At the DFT-PBEsol level, NiCoTa (Imma) shows a transverse sound velocity vt of the polycrystalline aggregate of 3.075 km s⁻¹ and a Debye temperature from elastic wave velocities of 442.2 K. At the DFT (LDA) level, Al2La6CO (Fm-3m) shows a transverse sound velocity vt of the polycrystalline aggregate of 2.648 km s⁻¹ and a Debye temperature from elastic wave velocities of 298.6 K. According to hybrid DFT (HSE06), GaB2P2Sb (P3m1) has a transverse sound velocity vt of the polycrystalline aggregate of 4.378 km s⁻¹ and a Debye temperature from elastic wave velocities of 563.9 K. According to DFT-PBEsol, RuCs2ClBr5 (I4mm) has a transverse sound velocity vt of the polycrystalline aggregate of 1.156 km s⁻¹ and a Debye temperature from elastic wave velocities of 120.8 K.